Computed values

an intermediate of the gas-phase ligand exchange CoCp2 + AlH3 → CoHCp + AlH2Cp, doublet, with both the old and the new bonds
functional: ωB97X-D3(BJ)
r_Al–C (bond formed during the reaction): 2.12 Å
bond order (Mayer) of the Al–C bond formed on going from reactants to products: 0.80

gaseous AlMe(OAc)⁻, singlet, anion of: (acetato)(methyl)aluminium
functional: ωB97X-D3(BJ)
r(Al-C) (center to ligand): 2.040 Å
min. Al-O distance (centre to ligand): 2.107 Å
longest Al(center)–O(ligand) distance: 2.116 Å
smallest C–Al–O bond angle: 93 °
largest ∠C–Al–O: 94 °
bond angle ∠(O–Al–O): 62 °

gaseous AlMe2(NH2)
functional: PBE0-D3(BJ)
r(Al-C) between the central atom and the ligand: 1.953 Å
r(Al-N) between the central atom and the ligand: 1.774 Å
IAO atomic charge at the Al center: 1.19 e
Bader partial charge on the Al centre: 2.34 e

exit-channel complex of the gas-phase Ga(CH3)3 + Al(CH3)2Cl → Ga(CH3)2Cl + Al(CH3)3 ligand exchange, S = 0
functional: ωB97X-D3(BJ)
r_Al–C (bond formed during the reaction): 2.15 Å
bond order (Mayer) of the Al–C bond formed on going from reactants to products: 0.57

the reactant complex of the gas-phase reaction Al(CH3)3 + Si(OH)2(OSiH3)2 → Al(OSi(OH)(OSiH3)2)(CH3)2 + CH4, singlet; second reactant: a molecular model of a geminal silanol; surface modeled: silica
functional: ωB97X-D3(BJ)
Al–C distance (bond broken in the reaction): 1.97 Å
Mayer bond order of the reaction's scissile Al–C bond: 1.04
H–O distance (bond broken in the reaction): 0.96 Å
Mayer bond order of the reaction's scissile H–O bond: 0.89
r_Al–O (bond formed during the reaction): 2.02 Å
bond order (Mayer) of the Al–O bond formed on going from reactants to products: 0.42

gaseous AlMe(OH)⁺, singlet, cation of: hydroxo(methyl)aluminium
functional: ωB97X-D3(BJ)
R_Al–C: 1.903 Å
R_Al–O: 1.602 Å
angle between the Al–C and Al–O bonds: 180 °

Al(CH3)2Cl + SiHCl3 → Al(SiCl3)(CH3)Cl + CH4 silylation transition state in the gas phase, on the singlet potential energy surface
functional: ωB97X-D3(BJ)
Al-C distance (breaking bond): 2.08 Å
Mayer bond order (MBO) of the Al–C bond being broken: 0.71
H-Si distance (breaking bond): 1.84 Å
Mayer bond order (MBO) of the H–Si bond being broken: 0.40
length of the developing aluminum–silicon bond: 2.64 Å
Mayer bond order (MBO) of the Al–Si bond being formed: 0.36

ligand redistribution Al(CH3)2Cl(g) + Zn(C2H5)2(g) → Al(C2H5)(CH3)Cl(g) + Zn(C2H5)(CH3)(g)
functional: ωB97X-D3(BJ)
first reactant's reacting Al–C bond length: 1.94 Å
Mayer bond order of the reacting Al-C bond in the first reactant: 1.10
Hirshfeld partial charge on the Al atom of the first reactant: 0.58 e
reacting Zn-C bond distance in reactant 2: 1.96 Å
MBO of the reacting Zn–C bond in reactant 2: 0.97
Hirshfeld charge at the Zn center of the second reactant: 0.48 e

gaseous AlEtCl⁻, singlet, anion of: chloro(ethyl)aluminium
functional: ωB97X-D3(BJ)
r(Al-C) (center to ligand): 2.040 Å
R_Al–Cl: 2.298 Å
angle between the Al–C and Al–Cl bonds: 95 °

reactant complex of the gas-phase ligand exchange MoH2Cp2 + AlH3 → MoH3Cp + AlH2Cp, S = 0
functional: ωB97X-D3(BJ)
r_Al–C (bond formed during the reaction): 3.28 Å
bond order (Mayer) of the Al–C bond formed on going from reactants to products: 0.03

exit-channel complex of the gas-phase Al(C2H5)3 + AlH3 → AlH(C2H5)2 + AlH2(C2H5) ligand exchange, S = 0
functional: ωB97X-D3(BJ)
Al–C distance (bond broken in the reaction): 3.79 Å
Mayer bond order of the reaction's scissile Al–C bond: 0.00
Al–H distance (bond broken in the reaction): 1.73 Å
Mayer bond order of the reaction's scissile Al–H bond: 0.48
r_Al–H (bond formed during the reaction): 1.75 Å
bond order (Mayer) of the Al–H bond formed on going from reactants to products: 0.46

an intermediate of the gas-phase ligand exchange Pt(CH3)3Cp + AlH3 → PtH(CH3)2Cp + AlH2(CH3), singlet, with both the old and the new bonds
functional: ωB97X-D3(BJ)
r_Al–C (bond formed during the reaction): 2.10 Å
bond order (Mayer) of the Al–C bond formed on going from reactants to products: 0.65